First-principles data

formula, case, method, remark, result
low-cristobalite SiO2 (101) facet terminated by single silanols at 4.9/nm², "N atom (in C6H19BHfN3O2; bonded to 2 C and Hf; one of 3 alike) of the adsorbed product of the step B-O-H* + Hf(NMe2)4 → B-O-Hf(NMe2)3* + HNMe2 (earlier: BCl3 binds at O-H and loses Cl as HCl, then H2O replaces the grafted group's Cl with OH, releasing HCl (twice)), coverage 0.61 per nm²", r2SCAN ΔSCF on r2SCAN+rVV10 geometries, "its lab check passed, but had no case like this; the product may have lower forms", "EB(N 1s) (adsorbate-free surface E_vac = 0, calibrated to one experimental line) 402.93 eV"
amorphous HfO2 with 6.7 F atoms/nm², "N atom (bonded to 2 H and C, and to Hf of the surface) of intact adsorbed aniline, coverage 0.84 per nm²", PBEsol ΔSCF on r2SCAN+rVV10 geometries, "its lab check passed, but had no case like this; one small patch, and a learned potential made the glass; the surface is metastable, as it has a lower form", "EB(N 1s) (adsorbate-free surface E_vac = 0, calibrated to one experimental line) 406.52 eV"
Co(0001) (clean surface), "N atom (in N2; bonded to N) of reacted N2O (split into N2 (on Co) and O (on Co)), coverage 1.19 per nm²", RPBE ΔSCF on r2SCAN+rVV10 geometries, other products may be lower, "N 1s binding energy (referenced to the Fermi level, calibrated to one measured line) 398.78 eV"
gaseous bis(1-dimethylamino-2-propoxo)nickel (Ni(dmap)2), "N atom (bonded to 3 C and Ni; one of 2 alike), isolated molecule", HSE06 ΔSCF on r2SCAN+rVV10 geometries, "its lab check passed, but lacked some of these elements", N 1s core-electron binding energy (CEBE) relative to vacuum after calibration to a single measured line 405.57 eV; shift in N 1s core ionisation energy relative to nitrogen attached to 3 H in NH3 gas 0.05 eV